Calculated properties

compound & space group & case & theory & remark & result \\
\hline
In-Ga-Zn oxide (amorphous, 1:4:1 metal atomic ratio) & - & Ga atom (bonded to 4 O; to 5 O without the defect; 2.22 Å from the defect) at interstitial H (charge -1; as H on metal; nearest metals In at 1.8 Å, Ga at 2.2 Å, Ga at 2.5 Å, Ga at 2.7 Å and In at 2.8 Å) & r2SCAN meta-GGA & such values missed their lab check; a learned potential made the glass; usually not the lowest form at this charge; includes a lasting rearrangement of the glass & quadrupole coupling C_Q of ⁷¹Ga 16.4 MHz; field-gradient asymmetry η 0.86 \\
macedonite (PbTiO$_3$) & - & Bi$_{Ti}$ & r²SCAN with HSE06 band edges & spin-orbit coupling matters here, and is left out; the host's gap is unsure; this method missed its lab check & transition level above valence band (+1/-1) 0.84 eV; transition level below conduction band (+1/-1) 2.21 eV \\
Ga dangling bond with three N back-bonds plus an added H atom near the interface between Si$_3$N$_4$ and the polar faces of GaN & - & in the GaN, 0.6 Å away from interface 1 with Si$_3$N$_4$, gallium face (0001) & HSE06 hybrid DFT & one site in one model; the passivant doesn't stay bonded at the defect; the defect moves or rebonds away from this site; this method missed its lab check & isotropic N-14 hyperfine coupling of the atom with the most spin (charge state -1) 17.6 MHz \\
SiH$_2$N(CH$_3$)$_2$–H bond-breaking step SiH$_3$N(CH$_3$)$_2$* → SiH$_2$N(CH$_3$)$_2$* + H* on Si-terminated CoSi$_2$(111) with 3.6 CO nm⁻² preadsorbed & - & slab area 1.12 × 10⁻¹⁴ cm² per cell & RPBE//rev-vdW-DF2 & the reactant is unbound in this method, so this means little & activation barrier from the adsorbed reactant 0.66 eV \\
TS1 for aqueous HF cleavage of the Nb-N bond in NbO(OH)2-NHNbO(OH)2, a cluster for the oxidised Nb nitride surface & - & 3 further explicit waters, etchant at 1 mol/L, a path on which the metal first binds the new group; at this point: Nb-F forms & B3LYP-D4/C-PCM & - & Nb-N distance (bond to the leaving group) 2.286 Å; magnitude of the imaginary frequency 79 cm-1; Nb-F distance (forming bond) 3.034 Å; angle between the forming bond and the bond to the leaving group 94 degrees \\
gaseous Se(vinyl) & - & name: vinylselenium & binary-encounter-Bethe (BEB) theory on G0W0 levels//ωB97X-D3(BJ) & not checked against measurements & total electron-impact ionization cross section at 70 eV 9.71 Å²; total electron-impact ionization cross section at 100 eV 9.12 Å²; total electron-impact ionization cross section at 200 eV 6.89 Å²; total electron-impact ionization cross section at 500 eV 3.89 Å²; total electron-impact ionization cross section at 1000 eV 2.32 Å² \\
amorphous SiO$_2$ surface carrying 4.1 × 10¹⁴ OH/cm² & - & band of the antisymmetric Si-O stretch of O bonded to two Si (mixed with the O-C stretch of CH3 bonded to O; one mode per cell) at the reacting site after the step O-H* + SiPh(OMe)3 → O-SiPh(OMe)2* + MeOH, computational cell 1.5 nm² in area & DFT (PBEsol) & not checked against measurements; one small patch, and a learned potential made the glass; the product may have lower forms; rough, from few k-points & infrared intensity (per cell, summed over both in-plane directions) 400 km/mol \\
diamond cubic Si & Fd-3m & interstitial Cl, charge 0, spin 1/2, about C2 symmetry, nucleus: Si with 4 Si at 2.35 to 2.36 Å, 4.46 Å from the atom with the most spin, mean of 2 alike & r²SCAN on HSE06 geometries & the cell is far too small for this state; sensitive to the k-mesh & net spin on the atom (in its Voronoi cell) 0.005 electrons \\
freestanding (101)-oriented tetragonal Hf$_{0.5}$Zr$_{0.5}$O$_2$ (P42/nmc) thin film with a thickness of 6 cation layers & - & (hkl) relative to a 3.6 Å × 3.6 Å × 5.2 Å cell, planes alternately Hf and Zr, adsorbate-free, 2 Sc on Hf sites with 1 V_O per 45 Å² cell, dopants one cation layer below the surface & r²SCAN+rVV10 & not checked against measurements; the doped film is only metastable & mean change on doping in the bond vectors of cation layer 1 (counted from the face near the dopants) 0.51 Å; mean change on doping in the bond vectors of cation layer 2 (counted from the face near the dopants) 0.29 Å; mean change on doping in the bond vectors of cation layer 3 (counted from the face near the dopants) 0.08 Å; mean change on doping in the bond vectors of cation layer 4 (counted from the face near the dopants) 0.02 Å; mean change on doping in the bond vectors of cation layer 5 (counted from the face near the dopants) 0.01 Å; mean change on doping in the bond vectors of cation layer 6 (counted from the face near the dopants) 0.02 Å \\
amorphous Si4O5N2 & - & reaction Si-O + HCl → Si-Cl + H-O of one molecule with one Si-O bond, at one 1.64 Å bond picked for a low transition state and for a low product, with the attacked Si bonded to 3 O and 1 N, and the leaving O to 2 Si at an angle of 94° to the bond & rev-vdW-DF2 on r²SCAN+rVV10 geometries & not checked against measurements; a learned potential made the glass & energy of the molecule beside the bond before it reacts (relative to the free gas and the empty glass) -0.45 eV \\
Cu & Fm-3m, cubic & gallium as a solute on the (111) face, Ga dopant occupying a surface Cu lattice site at the step foot, one dopant per 7.6 Å step length, non-reconstructed (332) vicinal slab, 11.7 Å terraces, close-packed B-step with a triangular microfacet & DFT (PBEsol) & - & height above the unrelaxed step edge -1.99 Å; offset from the unrelaxed step edge towards the lower terrace 0.86 Å; shortest Ga-Cu distance 2.48 Å \\
a shorted capacitor of wurtzite Al0.67Sc0.33N (0001) between Ti-ended TiN(111) electrodes & - & 8 cation planes thick, ordered alloy with zigzag chains of the rarer cation, rock-salt TiN strained to fit the film, abrupt single-domain model, polarized from bottom to top, with one added N atom in the layer of cation plane 5 from the bottom, one per 55 Å², neutral cell, planes counted from the interface that the polarization points away from & r²SCAN+rVV10 & not checked against measurements; the electrode is strained by up to 5.6% & out-of-plane polar cation-anion offset in cation plane 7 0.47 Å; out-of-plane polar cation-anion offset in cation plane 8 0.51 Å \\
p(2×2)-O on Ru(0001) at a quarter monolayer in hcp hollows & - & band of the C-H stretch of CH3 bonded to C (the higher in wavenumber of 2 such; one mode per cell) at the reacting site after the step ZnEt2 → ZnEt* + Et*, computational cell 1.0 nm² in area & r²SCAN+rVV10 & the product may have lower forms & mean length of the stretching bonds 1.097 Å; Cartesian force constant between the bond's two atoms (along the bond) 29.1 eV/Å² \\
As on Ga's site with added H near the interface of Al2O3 on As-terminated In0.5Ga0.5As(001) & - & d = 2.3 Å into In$_{0.5}$Ga$_{0.5}$As, interface 1: upper As-term. In$_{0.5}$Ga$_{0.5}$As(001)/Al$_2$O$_3$ & HISS & one site in one model; one charge is only metastable; the same calculation in HSE06 missed its lab check & transition level above valence band of In0.5Ga0.5As (+1/0) 1.19 eV; transition level above valence band of In0.5Ga0.5As (+1/-1) 0.94 eV \\
H2O adsorbed on Al/Co-terminated CoAl(110) precovered with 13.2 O per nm² & - & 0.91 nm² cell & rev-vdW-DF2 & this method missed its lab check on clean surfaces; the surface itself rearranges; the layer rearranges into a higher form than its reference, and a lower one may exist; may include a further rebuilding of the surface & adsorption energy (negative if bound) -1.61 eV; change in adsorption energy from the clean surface (positive if weaker) -1.16 eV \\
individual Si atom on an uncovered MgO(100) substrate & - & - & r²SCAN+rVV10 & this method missed its lab check on barriers; assumes that the spin changes freely along the path & hopping diffusion barrier in the easiest direction 1.045 eV \\